DFT results

Within r²SCAN, the copper chromium zirconium selenide CuCrZrSe4 (space group P4122) is found to have a magnetic moment of 0.0 μ_B/atom. Mg4VO5 (space group I4/mmm) was studied in r²SCAN+U, where its ΔHf equals -2.9 eV atom⁻¹. Within r²SCAN+U, CoSeO4·5H2O (space group P-1) is found to have a shear modulus μ of 16 GPa and a Young's modulus E of 42 GPa. Within r²SCAN+rVV10, Hf2ZrGeO8 (space group I-42m) is found to have a shear modulus μ of 52 GPa and a Young's modulus E of 146 GPa. Within r²SCAN, Y2Pd12Ge7 (space group P-3) is found to have a theoretical density of 9.41 g/cm3, a decomposition energy (negative if stable) of -2 meV/atom, an energy of cohesion of 4.72 eV atom⁻¹ and a N(EF) of 0.29 per eV per atom. Within r²SCAN, the (211) surface of ZnRh2O4 spinel (remark: may be polar) is found to have a surface formation energy of 1.9 J m⁻². The (131) surface of Ti6ON5 (space group C2/m) was studied in r²SCAN, where its surface formation energy equals 1.5 J m⁻². Within r²SCAN, the calcium gallium germanide CaGa2Ge2 (space group P-3m1) is found to have a magnetic moment of 0.0 μ_B/atom. the copper magnesium indium sulfide CuMg2InS4 (space group Pmn21) was studied in r²SCAN+rVV10, where its ΔHf equals -1.1 eV atom⁻¹. Within derived from r²SCAN and from the RPA on formation and cohesion (on r²SCAN's orbitals), LiGaS2 (space group Pna21) is found to have a ΔEf(RPA) − ΔEf(DFT) of -0.04 eV atom⁻¹. the calcium molybdenum oxide Ca3MoO6 (space group R-3) was studied in r²SCAN, where its theoretical density equals 3.76 g/cm3, its decomposition energy (negative if stable) equals -4 meV/atom and its energy of cohesion equals 5.83 eV atom⁻¹. The (001) surface of intermetallic Hf2Bi (space group C2/m) was studied in r²SCAN+D4, where its surface formation energy equals 0.8 J m⁻².